We ran rev-vdW-DF2 on c-[C(C(CH)(CH3))CHCHC(CH3)CHCH] adsorbed on Ru(0001) and found that its total net Bader charge summed over the adsorbate atoms is -0.73 e, its adsorption-induced work function shift Δφ for a surface area of 1.59 nm² per adsorbate is -0.90 eV and its top harmonic vibrational frequency of the adsorbed species is 3079 cm⁻¹.